* the first transition state in the aqueous cleavage of the B-O bond of B(OH)F-OSi(OH)3 (a cluster model of borosilicate glass) by HO2⁻ (keeping its O-O bond), 3 further explicit waters, etchant at 1 mol/L, associative path; at this point: B-O forms and H transfer: ωB97M-V/SMD//B3LYP-D4 Wiberg index of the scissile B–O bond to the leaving group 0.93, charge of the central B in Knizia's intrinsic atomic orbital scheme 0.97 e, net atomic charge of the leaving O from IAO population analysis -0.90 e, Wiberg bond index of the forming B–O bond 0.29
* second intermediate in the aqueous cleavage of the B-O bond of BF2-OSi(OH)3 (a cluster model of borosilicate glass) by HF with HCl, 3 further explicit waters, etchant at 1 mol/L, its parts already together, associative path; at this point: adduct: ωB97M-V/SMD//B3LYP-D4 Wiberg index of the scissile B–O bond to the leaving group 0.60, charge of the central B in Knizia's intrinsic atomic orbital scheme 1.09 e, net atomic charge of the leaving O from IAO population analysis -0.76 e